Computed values

[PBEsol] Ir in Fm-3m, solute Co on the (111) surface, unreconstructed, with the B step (close-packed, with a triangular microfacet), on the vicinal (332) surface with terraces 12.5 Å wide, one Co per 8.1 Å of step, with Co as an adatom on the terrace, in an fcc hollow: magnetic moment of Co = 1.8 μB
[B2GP-PLYP-D3(BJ)//ωB97X-D3(BJ)] gaseous Ti(SiH3)(NMe2)3, name: tris(dimethylamido)(silyl)titanium (remark: not checked against measurements): vertical ionization energy = 7.71 eV, adiabatic ionization energy (the cation is rearranged) = 6.12 eV, adiabatic electron affinity = 0.49 eV, anion vertical detachment energy = 1.08 eV
[rev-vdW-DF2//r2SCAN+rVV10] Cu(100) surface, no adsorbates or surface termination groups, reaction CoCp(CO)2 → Co(C5H5)(CO)* + CO* (dissociative adsorption), surface cell area 1.01 nm² (remark: r2SCAN+rVV10 missed its lab check on barriers; a higher saddle may lie on the way; a structure isn't fully relaxed): transition-state energy (relative to the separated reactants) = -0.99 eV, reverse barrier = 0.41 eV
[PBE0-D3(BJ) on r2SCAN+rVV10 geometries] glassy LaAlO3, reaction La-O + HCl → La-Cl + H-O of one molecule with one La-O bond, one site picked for a low TS, d(La–O) = 2.5 Å, CN(attacked La) = 6 O, CN(leaving O) = 1 Al + 3 La, angles to the bond at O = 91°, 111°, 141° (remark: a learned potential made the glass; the molecule falls apart with no barrier): calculated gap of the cell at Γ (in the product) = 6.13 eV
[PBEsol on rescaled r2SCAN geometries] TiSi2 in Fddd, no. 70, self-supporting film (orientation (010), thickness 3.09 nm), cell axes a, b, c in order of increasing length, atomic layers: 45, termination: Si on both faces, unrelaxed outermost Si–Ti interlayer spacing: 0.72 Å (remark: not checked against measurements): excess energy over the bulk crystal (0 K) = 0.122 eV/atom, excess energy per nominal surface area (0 K) = 2.18 J/m²
[LAK on r2SCAN geometries] a-InGaO (In:Ga = 1:5), O vacancy holding one H (charge 0; as H on metal; the missing O was bonded to 3 Ga; nearest metals Ga at 1.8 Å, Ga at 2.1 Å, Ga at 2.1 Å, In at 3.2 Å and Ga at 3.4 Å) (remark: not checked against measurements; a learned potential made the glass; it may ionize in a larger cell; this form is never the stable one in HSE06): standard deviation of the whole ESR pattern from In, Ga and H hyperfine splittings = 79.5 mT, standard deviation of the whole ESR pattern from In, Ga and H hyperfine splittings (without the nucleus that adds most) = 22.7 mT, participation ratio of the spin (as a share of a cell of about 180 atoms) = 0.045
[r2SCAN+rVV10] α-quartz SiO2(0001) with a geminal silanol surface concentration of 9.7 × 10¹⁴ cm⁻², Si atom (bonded to 2 H, and to O of the surface) of intact adsorbed SiH2, surface coverage 0.70 nm⁻²: shortest bond length Si-H = 1.50 Å, longest bond length Si-H = 1.51 Å, bond length Si-O (to the surface) = 1.93 Å, height above the adsorbate-free surface's top heavy atom = 1.5 Å
[HSE06] alpha-Al2O3, F_{O}-F_{O} pair, charge -1, spin 1/2, about C1 symmetry, nucleus: F with 3 Al at 1.83 to 2.11 Å and 1 F at 2.06 Å, part of the defect, 3.01 Å from the atom with the most spin (remark: this charge is never the stable one; in a test radical the isotropic part was over 25% off the all-electron value): isotropic ¹⁹F hyperfine coupling a = -1.58 MHz, axial ¹⁹F hyperfine coupling b (A∥ = a + 2b) = 0.93 MHz
[r2SCAN] amorphous In-Ga-Zn oxide (In:Ga:Zn = 10:1:1), O atom (bonded to 3 In and 1 Zn; 3.26 Å from the defect) at an O vacancy with one H 2.6 Å away (charge -1; as H on metal; the missing O was bonded to 3 In; the metals nearest to the vacant site are In at 1.9 Å, In at 2.2 Å, In at 2.3 Å, In at 2.9 Å and Zn at 3.2 Å) (remark: not checked against measurements; a learned potential made the glass; it may ionize in a larger cell; metals trap two of the electrons, and in HSE06 such forms are almost never as stable as charge +1; without the cell's charged background, about 0.2 eV higher per unit of positive charge; with the core hole its sign may differ): initial-state O 1s binding-energy shift (relative to its element's mean in the defect-free film) = -0.05 eV, initial-state O 1s binding-energy shift (relative to the same atom without the defect) = -0.05 eV
[PBEsol] O migration along the Σ5 (310)[001] symmetric tilt grain boundary in fcc Ag (remark: the same calculation in r2SCAN missed its lab check): activation energy including any defect formation (along [001]) = 0.36 eV, activation energy including any defect formation (along [1-30]) = 0.72 eV, activation energy in the easiest direction minus the bulk's = -0.12 eV, activation energy in the easiest direction minus the bulk's, plus the segregation energy = -1.02 eV
[HSE06] interstitial O in amorphous Ga-Zn oxide (Ga:Zn = 2:1), at a site where it rests at charge 0 as a peroxide ion, with O bonded to Ga at 1.90 Å, and O bonded to Zn at 2.05 Å, Zn at 2.08 Å, Ga at 2.19 Å, Fermi level at the conduction band minimum, against ½O2 (remark: a learned potential made the glass; not checked against measurements, and a related check on crystals missed; one site in one model; includes a lasting rearrangement of the glass): formation energy (charge -2) = -1.71 eV
[r2SCAN] InAs in F-43m, in tension along [210], other stresses relaxed: strain energy (at 15% tensile strain) = 114.9 meV/atom, strain energy (at 17.5% tensile strain) = 150.4 meV/atom, strain energy (at 20% tensile strain) = 188.1 meV/atom, strain energy (at 22.5% tensile strain) = 226.7 meV/atom, strain energy (at 24% tensile strain) = 250.3 meV/atom, strain energy (at 25% tensile strain) = 264.8 meV/atom
[PBEsol on HSE06 geometries] InGaZnO4 in P2/m, no. 10, Zn_{Ga}-Li_{Zn} pair, Ga and Zn ordered in rows, charge -1, spin 1/2, about C1 symmetry, nucleus: Zn with 4 O at 1.97 to 1.99 Å, 1.97 Å from the atom with the most spin (remark: the isotropic part lacks core polarization): isotropic ⁶⁷Zn hyperfine coupling a = -19.0 MHz, axial ⁶⁷Zn hyperfine coupling b (A∥ = a + 2b) = -2.33 MHz
[one-shot HSE06 on r2SCAN+rVV10 orbitals and geometries] M-phase (P21/c) Hf0.5Zr0.5O2 (001) film with 6 layers of metal ions and vacuum on both sides, Hf and Zr alternating by plane, 2×1 in-plane cell, bare surfaces, substitutional Gd on Hf (2) and O vacancies (1) per 53 Å² cell, dopants in the subsurface cation layer at the face with the lower undoped vacuum level (remark: not checked against measurements; includes a lasting rearrangement of the host): solution energy (taking up bixbyite Gd2O3 and giving off monoclinic HfO2) = 0.572 eV per Gd
[r2SCAN molecular dynamics] rearranged NH2/NH-functionalized a-Si3N4 surface, one impact of a neutral 25 eV H atom, projectile launched perpendicular to the surface, aimed to miss nitrogen 4.2 Å deep by 1.12 Å and silicon 5.2 Å deep by 0.41 Å, 0 K substrate, depths taken from the highest host atom, negative above it (remark: one trajectory, not a mean; a learned potential made the glass): gain in potential energy (at 33.6 fs) = 1.82 eV, gain in potential energy (at 74 fs) = 1.28 eV
[PBEsol] Mo in place of Al at the NiAl(110)/AlN(000-1) (wurtzite, N-terminated) coincidence interface, one impurity atom per 0.93 nm², near-coincidence match of 8:11 surface cells, in-plane rotation 12.4°, misfit accommodated by straining AlN 3.7% and -2.7% (remark: not checked against measurements; an idealized interface, with no sites tried inside the AlN): segregation energy from a substitutional site in bulk NiAl (negative if bound) (most stable site) = -0.43 eV
[RPBE//rev-vdW-DF2] the reaction TaF* → Ta* + F* on Al-terminated Al3Ta(110) precovered with 8.6 F per nm², 1.4 nm² cell (remark: the barrier may be too high, as the path starts above the reactants' lowest state; the saddle has no imaginary mode on a rigid slab; the surface itself rearranges; the layer rearranges into a higher form than its reference, and a lower one may exist): energy of the transition state less that on the clean surface, both relative to the gas = 2.59 eV
[RPBE//r2SCAN+rVV10] H-covered AlN(0001), reaction AlCH3(g) + H* → AlH(CH3)* (insertion in a surface bond) at a surface Al atom, H on three top atoms in four, 1.00 nm² cell (remark: not checked against measurements): activation barrier (from the adsorbed state) = 1.34 eV, transition-state energy (relative to the separated reactants) = -1.24 eV, reverse barrier = 0.75 eV
[r2SCAN+rVV10] a shorted capacitor of polar (Pca21) Hf0.5Zr0.5O2 (111) between Pt(111) electrodes, 6 cation planes thick, ordered alloy, fcc Pt strained to fit the film, abrupt single-domain model, polarization counted from cubic fluorite, with Si in place of all the outermost cations at its top interface (remark: not checked against measurements; an electrode reconstructed; rough, as the potential in the film isn't linear; such voltages were far off in lab checks, mostly with the wrong sign): built-in voltage (top electron barrier minus bottom, at zero displacement field) = 0.58 V
[optB88-vdW//rev-vdW-DF2] HCOO adsorbed on Rh(211) precovered with 1.7 (MeCp) per nm², 1.78 nm² cell (remark: the same calculation in rev-vdW-DF2 missed its lab check on clean surfaces; the layer has a lower arrangement that the search missed; the clean surface's cell may differ in width): change in adsorption energy from the clean surface (positive if weaker) = -0.16 eV
[HISS] rutile GeO2 in P4_2/mnm, no. 136, Pd_{Ge}, total magnetization (μB): 0 for q = 0, 1 for q = -1: mass-weighted displacement ΔQ between the charge states (0/-1) = 1.26 amu^½ Å, largest displacement of an atom between the charge states (0/-1) = 0.14 Å
[ωB97X-V] the reactant complex of the gas-phase silylation ReCl5 + Si2H6 → Re(SiH3)Cl4 + SiH3Cl, triplet: Re-Cl distance (bond that the reaction breaks) = 2.26 Å, Re-Cl Mayer bond order (bond that the reaction breaks) = 1.11, Si-Si distance (bond that the reaction breaks) = 2.34 Å, Si-Si Mayer bond order (bond that the reaction breaks) = 0.93, Re-Si distance (bond that the reaction forms) = 3.31 Å, Re-Si Mayer bond order (bond that the reaction forms) = 0.17
[rev-vdW-DF2] bare (001) surface of the monoclinic polymorph of WO3, ordered monolayer of the carboxylic acid C7H5F9O2 (R-COOH → RCOO* + H*, R = 1H,1H,2H,2H-perfluorohexyl, H* on a surface anion), packing density 3.69 molecules/nm², 2 per supercell (remark: not checked against measurements; protons moved, so the layer isn't quite the equation's product): reaction energy per molecule (from the uncoated surface and the gas, negative if favourable) = -1.76 eV, reaction energy per area (from the uncoated surface and the gas, negative if favourable) = -6.5 eV/nm²
[RPBE] Mo transport along the (11-24)/[1-100] symmetric tilt grain boundary in hexagonal close-packed Ru (remark: the same calculation in r2SCAN missed its lab check): segregation energy from its most stable site in bulk Ru (negative if bound) = -0.13 eV